Computed values

Compound  Case  Functional  Remark  Result
clean MgO(100) slab  Si atom (bonded to 2 N and 2 C) of intact adsorbed SiMe2(NMe2)2, coverage 0.71 × 10¹⁴ cm⁻²  PBEsol ΔSCF on r2SCAN+rVV10 geometries  not checked against measurements  XPS chemical shift of Si 2p3/2 relative to silicon bonded to 2 N and 2 C in gaseous BDMADMS 0.27 eV
bare zinc-blende ZnS(110)  Si atom (bonded to N and 3 C) of intact adsorbed SiMe3(NMe2), coverage 0.82 per nm²  r2SCAN ΔSCF on r2SCAN+rVV10 geometries  not checked against measurements  Si 2p3/2 core-level shift (CLS) referenced to Si with one N and 3 C neighbors in the free SiMe3(NMe2) molecule 0.48 eV; initial-state term of the Si 2p3/2 core-level binding-energy shift relative to Si with one N and 3 C neighbours in gaseous dimethylaminotrimethylsilane 1.54 eV; screening-induced part of the Si 2p3/2 core-level shift relative to the Si bonded to N and 3 C in free Me3SiNMe2 molecules -1.06 eV
clean InP(110) slab  Si atom (in Cl5Si2; bonded to 2 Cl and Si, and to P of the surface) of reacted Si2Cl6 (split into Cl5Si2 (on P) and Cl (on In)), coverage 0.68 × 10¹⁴ cm⁻²  HSE06 ΔSCF on r2SCAN+rVV10 geometries  not checked against measurements; other products may be lower  ΔE_B(Si 2p3/2) relative to Si coordinated by 3 Cl and one Si in Si₂Cl₆ gas -2.13 eV
HfO₂ (amorphous, 6.7 surface OH per nm²)  Si atom (in CH3Cl2Si; bonded to C and 2 Cl, and to O of the surface) of reacted SiMeCl3 (split into CH3Cl2Si (on O) and Cl (on Hf)), coverage 0.84 × 10¹⁴ cm⁻²  HSE06 ΔSCF on r2SCAN+rVV10 geometries  not checked against measurements; one small patch, and a learned potential made the glass; other products may be lower  core-level Si 2p3/2 binding-energy shift (relative to Si bonded to C and 3 Cl in gaseous SiMeCl3) -1.85 eV
NH₂-terminated α-cristobalite SiO₂(101) (4.9 NH₂/nm²)  Si atom (in Cl5Si2; bonded to 3 Cl and Si) of the adsorbed product of the step N-H* + Si2Cl6 → N-Si(SiCl3)Cl2* + HCl (SiCl3 = trichlorosilyl), coverage 0.61 × 10¹⁴ cm⁻²  HSE06 ΔSCF on r2SCAN+rVV10 geometries  not checked against measurements; one of several forms of this termination; the surface is metastable, as it has a lower form; the product may have lower forms  ΔE_B(Si 2p3/2) relative to Si coordinated by 3 Cl and one Si in Si₂Cl₆ gas -1.64 eV
Pt(111) (clean surface)  Si atom (bonded to N and 3 C) of intact adsorbed SiMe3(NMe2), coverage 0.94 × 10¹⁴ cm⁻²  PBEsol ΔSCF on r2SCAN+rVV10 geometries  not checked against measurements  core-level Si 2p3/2 binding-energy shift (relative to Si bonded to N and 3 C in gaseous SiMe3(NMe2), after adding the adsorbate-free surface's work function) 0.49 eV
β-Si₃N₄(0001) termination carrying 6.0 NH₂ + 6.0 NH per nm²  Si atom (in Cl5H5HfN3Si2; bonded to 2 N, 2 Cl and Si) of the adsorbed product of the step Hf-N-H* + Si2Cl6 → Hf-N-Si(SiCl3)Cl2* + HCl (earlier: HfCl4 binds at N-H and loses Cl as HCl, then NH3 replaces the grafted group's Cl with NH2, releasing HCl (three times); SiCl3 = trichlorosilyl), coverage 0.67 × 10¹⁴ cm⁻²  PBEsol ΔSCF on r2SCAN+rVV10 geometries  not checked against measurements; the product may have lower forms  ΔE_B(Si 2p3/2) relative to Si coordinated by 3 Cl and one Si in Si₂Cl₆ gas -4.22 eV
bare wurtzite ZnO(10-10)  Si atom (in Cl3Si; bonded to 3 Cl, and to O of the surface) of the adsorbed product of the step Si2Cl6 → SiCl3* + SiCl3* (SiCl3 = trichlorosilyl), coverage 0.75 per nm²  r2SCAN ΔSCF on r2SCAN+rVV10 geometries  not checked against measurements; the product may have lower forms  ΔE_B(Si 2p3/2) relative to Si coordinated by 3 Cl and one Si in Si₂Cl₆ gas -0.51 eV; initial-state Si 2p3/2 binding energy shift with respect to Si bound to 3 Cl and another Si in gaseous Si₂Cl₆ 0.25 eV; Si 2p3/2 final-state shift vs. Si with 3 Cl and one Si as nearest neighbors in Si₂Cl₆ vapor -0.76 eV
O-precovered Ru(0001) (0.25 ML, hcp sites, 2×2)  Si atom (bonded to H and 2 N, and to O and Ru of the surface) of intact adsorbed SiH2(NMe2)2, coverage 0.99 × 10¹⁴ cm⁻²  RPBE ΔSCF on r2SCAN+rVV10 geometries  not checked against measurements; at best metastable, as a reacted form is lower; a bond of the surface opens  core-level Si 2p3/2 binding-energy shift (relative to Si bonded to 2 H and 2 N in gaseous SiH2(NMe2)2, after adding the adsorbate-free surface's work function) -0.80 eV
Si(100)-(2×1) with every dimer capped by one NH₂ and one H, the NH₂ groups aligned on one side of the row  Si atom (bonded to 3 Cl and Si, and to N of the surface) of intact adsorbed Si2Cl6, coverage 0.85 × 10¹⁴ cm⁻²  r2SCAN ΔSCF on r2SCAN+rVV10 geometries  not checked against measurements  ΔE_B(Si 2p3/2) relative to Si coordinated by 3 Cl and one Si in Si₂Cl₆ gas -2.46 eV; initial-state Si 2p3/2 binding energy shift with respect to Si bound to 3 Cl and another Si in gaseous Si₂Cl₆ -0.94 eV; Si 2p3/2 final-state shift vs. Si with 3 Cl and one Si as nearest neighbors in Si₂Cl₆ vapor -1.52 eV
(0001)-oriented α-Al₂O₃ with its surface hydroxylated to 15.3 bridging OH per nm²  Si atom (in C4H10O2Si; bonded to 2 O, and to 2 O of the surface) of the adsorbed product of the step O-H* + O-Si(OEt)3* → (O)2Si(OEt)2* + EtOH (earlier: Si(OEt)4 binds at O-H and loses OEt as EtOH), coverage 0.73 × 10¹⁴ cm⁻²  PBEsol ΔSCF on r2SCAN+rVV10 geometries  not checked against measurements; the product may have lower forms  core-level Si 2p3/2 binding-energy shift (relative to Si bonded to 4 O in gaseous Si(OEt)4) -1.11 eV
Ir(111) (clean surface)  Si atom (bonded to 3 H, and to Ir of the surface) of intact adsorbed SiH3, coverage 0.98 × 10¹⁴ cm⁻²  RPBE ΔSCF on r2SCAN+rVV10 geometries  not checked against measurements; at best metastable, as a reacted form is lower  XPS chemical shift of Si 2p3/2 vs. Si bonded to 4 H in SiH₄(g) (adsorbate-free surface work function added) -2.85 eV
bare Al(111)  Si atom (bonded to Cl and Si, and to Al of the surface) of intact adsorbed Si2Cl6, coverage 0.91 per nm²  r2SCAN ΔSCF on r2SCAN+rVV10 geometries  not checked against measurements; partly dissociated, with a bond stretched by over 18%; at best metastable, as a reacted form is lower  E_B(Si 2p3/2) + Φ(adsorbate-free surface) − E_B(Si 2p3/2, Si bonded to 3 Cl and Si in Si₂Cl₆ gas) -4.05 eV; initial-state part of the Si 2p3/2 XPS chemical shift relative to silicon with 3 Cl and one Si as bonded neighbors in Si₂Cl₆ vapor (work function of the surface before adsorption added) -1.49 eV; final-state term of the Si 2p3/2 CLS (ref. Si bound to 3 Cl and Si in Si₂Cl₆ gas, adsorbate-free surface WF added) -2.56 eV
clean TiN(100) slab  Si atom (bonded to 2 F, and to N of the surface) of intact adsorbed SiF2, coverage 0.86 × 10¹⁴ cm⁻²  r2SCAN ΔSCF on r2SCAN+rVV10 geometries  not checked against measurements  XPS chemical shift of Si 2p3/2 vs. Si bonded to 2 F in SiF₂(g) (adsorbate-free surface work function added) -6.06 eV; initial-state Si 2p3/2 binding energy shift (vs. Si bound to 2 F in gaseous SiF₂, work function of the adsorbate-free surface added) -1.71 eV; final-state (FS) term of the Si 2p3/2 CLS (ref. Si bound to 2 F in SiF₂ gas, adsorbate-free surface WF added) -4.35 eV
adsorbate-free 4H-SiC(112̄0) surface  Si atom (bonded to 3 C and N) of intact adsorbed SiMe3(NMe2), coverage 0.93 × 10¹⁴ cm⁻²  HSE06 ΔSCF on r2SCAN+rVV10 geometries  not checked against measurements; at best metastable, as a reacted form is lower  Si 2p3/2 core-level shift (CLS) referenced to Si with one N and 3 C neighbors in the free SiMe3(NMe2) molecule 0.93 eV
bare Cu(111)  Si atom (bonded to 3 H and N, and to 2 Cu of the surface) of intact adsorbed SiH3(NMe2), coverage 1.14 per nm²  RPBE ΔSCF on r2SCAN+rVV10 geometries  not checked against measurements  core-level Si 2p3/2 binding-energy shift (relative to Si bonded to 3 H and N in gaseous SiH3(NMe2), after adding the adsorbate-free surface's work function) -1.45 eV
bare bixbyite Y2O3(111)  Si atom (in C3H9Si; bonded to 3 C, and to O of the surface) of reacted SiMe3Cl (split into C3H9Si (on O and Y) and Cl (on Y)), coverage 0.52 per nm²  HSE06 ΔSCF on r2SCAN+rVV10 geometries  not checked against measurements; other products may be lower  Si 2p3/2 core-electron binding energy shift (ΔCEBE) from the Si site with 3 C and one Cl as bonded neighbours in an isolated SiMe3Cl molecule -1.21 eV
Co(0001) (clean surface)  Si atom (in C5H16NSi2; bonded to N and 2 C, and to Co of the surface) of reacted SiMe3(NHSiMe3) (split into C5H16NSi2 (on Co) and CH3 (on Co)), coverage 0.68 × 10¹⁴ cm⁻²  RPBE ΔSCF on r2SCAN+rVV10 geometries  not checked against measurements; other products may be lower  core-level Si 2p3/2 binding-energy shift (relative to Si bonded to N and 3 C in gaseous SiMe3(NHSiMe3), after adding the adsorbate-free surface's work function) -1.11 eV
pristine monoclinic ZrO₂(1̄11)  Si atom (in Br3Si; bonded to 3 Br, and to O of the surface) of reacted SiBr4 (split into Br3Si (on O and Zr) and Br (on Zr)), coverage 0.75 × 10¹⁴ cm⁻²  HSE06 ΔSCF on r2SCAN+rVV10 geometries  not checked against measurements; other products may be lower  Si 2p3/2 CLS relative to Si coordinated to 4 Br in an isolated SiBr₄ molecule -1.10 eV
(110) surface of tungsten with a 2×1 superstructure of oxygen in threefold hollows at half-monolayer coverage  Si atom (in C3H9Si; bonded to 3 C, and to O of the surface) of reacted SiMe3Cl (split into C3H9Si (on O) and Cl (on W)), coverage 0.88 × 10¹⁴ cm⁻²  RPBE ΔSCF on r2SCAN+rVV10 geometries  not checked against measurements; other products may be lower  Si 2p3/2 core-level shift relative to Si bonded to 3 C and Cl in gas-phase SiMe3Cl (adsorbate-free surface's work function added) -0.90 eV